Computed values

SiI2CH3* on Si-terminated TaSi2(10-12) | rev-vdW-DF2 | shortest bond from adsorbate Si to surface Ta: 2.58 Å | shortest bond from adsorbate I to surface Ta: 3.14 Å | C-H bond length within the adsorbate: 1.10 Å | C-Si bond length within the adsorbate: 1.89 Å | longest Si-I bond length within the adsorbate: 2.69 Å
SiH3(NiPr2) adsorbed on bare Ta(110), coverage 0.81 per nm², intact | vdW-DF2 (remark: at best metastable, as a reacted form is lower in r2SCAN+rVV10) | shortest bond from adsorbate Si to surface Ta: 2.70 Å
SiH3(NMe2) adsorbed on bare θ-TaN(0001), ending in Ta, intact molecule, surface coverage 1.12 nm^-2 | vdW-DF2 (remark: the surface is metastable, as it has a lower form; at best metastable, as a reacted form is lower in r2SCAN+rVV10) | shortest bond from adsorbate Si to surface Ta: 2.63 Å